First-principles data

O vacancy with 2 N in place of 2 O beside it near the interface of monoclinic HfO2(001) on amorphous SiO2, 0.2 Å from interface 1 in m-HfO<sub>2</sub> by HSE06 hybrid DFT (remark: one site in one model; involves a charge at which two N have bonded as N2 or its anion; the defect moves or rebonds away from this site; this method missed its lab check) -> isotropic 14N hyperfine parameter at the most spin-polarized atom in charge state +3 36.3 MHz